Within r2SCAN+rVV10, Hg3HfS2Cl6 in P21/c is found to have a Vzz at the Hf nucleus of 4.53 ×10²¹ V/m², an absolute value of eQV_zz/h at the hafnium nucleus of 369 MHz and a frequency of the uppermost Hf NQR line of 78.0 MHz.
AuLaPdRh in Pmmm, #47 was studied in r²SCAN, where its Vzz at the Au nucleus equals -20.9 ×10²¹ V/m² and its ηQ(Au) equals 0.13.
Within r²SCAN, TcAuAl2 in P4/mmm is found to have a Vzz at the Tc nucleus of -1.09 ×10²¹ V/m², a ηQ(Tc) of 0.00, an absolute value of eQV_zz/h at the technetium nucleus of 3.41 MHz, a frequency of the uppermost Tc NQR line of 0.568 MHz, a Vzz at the Au nucleus of 34.0 ×10²¹ V/m² and a ηQ(Au) of 0.00.
Within r2SCAN+rVV10, As4BiLa6 in Cmcm, #63 is found to have a Vzz at the Bi nucleus of -20.3 ×10²¹ V/m², an absolute value of eQV_zz/h at the bismuth nucleus of 207 MHz and a frequency of the uppermost Bi NQR line of 32.5 MHz.